Computed values

[r2SCAN] Sn₂IrMg (space group Cmcm): DOS within ~0.2 eV of EF = 0.261 states/eV per atom
[EV93] Pd₃CaB (space group Pm3̄m): DOS within ~0.2 eV of EF = 0.715 states/eV per atom
[LDA+SOC] Mo₂V (space group I4/mmm): DOS within ~0.2 eV of EF = 0.539 states/eV per atom
[PBEsol] Ta3W (space group Immm), +3.6% shear strain between [100] and [010]: DOS within ~0.2 eV of EF = 0.931 states/eV per atom, mean Fermi velocity ⟨vF⟩ = 4.994 10⁵ m/s, strain energy Es = 4.199 meV atom⁻¹, shear stress τ = 2.241 GPa
[r2SCAN] V₂WC (space group Cmcm), +3% [100] uniaxial strain, lateral dimensions fixed: DOS within ~0.2 eV of EF = 0.459 states/eV per atom, strain energy Es = 14.57 meV atom⁻¹, tension-positive uniaxial stress = 13.51 GPa
[WC] Ba2PdAu3Ga4 (space group P-4m2): DOS within ~0.2 eV of EF = 0.522 states/eV per atom
[LDA] Fe₂VCSn (space group P4/mmm) (remark: not the ground state): DOS within ~0.2 eV of EF = 0.960 states/eV per atom, spin polarisation near the Fermi level = -29.66 %, largest local magnetic moment (spin contribution) = 1.768 Bohr magnetons
[r2SCAN] NiCo₂Fe (space group P4/mmm), at the lattice parameters of WCo₂Ni: DOS within ~0.2 eV of EF = 0.742 states/eV per atom, mean Fermi velocity ⟨vF⟩ = 4.055 10⁵ m/s, spin polarisation near the Fermi level = -66.27 %, Voigt–Reuss–Hill shear modulus = 58.85 GPa, E_VRH = 157.9 GPa, C11 = 186.1 GPa
[HSE06] Nb8Au (space group I4/mmm): DOS within ~0.2 eV of EF = 0.717 states/eV per atom
[LDA] VSn₂Se₄Te₂ (space group P3m1): DOS within ~0.2 eV of EF = 0.689 states/eV per atom
[LDA] Pt₃V (space group Pm3̄m), external pressure of 1.5 GPa: DOS within ~0.2 eV of EF = 1.077 states/eV per atom, spin polarisation near the Fermi level = 74.59 %, largest local magnetic moment (spin contribution) = 1.258 Bohr magnetons; vs measured: Pt3V (phase not stated) at ambient pressure: ordered moment 1 μB (for V, 1.7 K, atomically ordered)
[vdW-DF-cx] Mn2Pd3Au3 (space group Pmmm): DOS within ~0.2 eV of EF = 0.206 states/eV per atom, spin polarisation near the Fermi level = 57.77 %, largest local magnetic moment (spin contribution) = 3.989 Bohr magnetons
[LDA] Sn₂In₂Ag₃ (space group I4mm): DOS within ~0.2 eV of EF = 0.310 states/eV per atom
[HSE06] Ti2RuNi2Si5 (space group P4/mmm): DOS within ~0.2 eV of EF = 0.348 states/eV per atom
[LDA] Ga₄Ca₅Ge (space group P4/mmm), at the lattice parameters of Ca₅Ga₄Sn: DOS within ~0.2 eV of EF = 0.447 states/eV per atom
[LDA] CuLa₂N₃ (space group Immm), biaxially strained by +2.4% in the (100) plane: DOS within ~0.2 eV of EF = 0.746 states/eV per atom, largest local magnetic moment (spin contribution) = 0.000 Bohr magnetons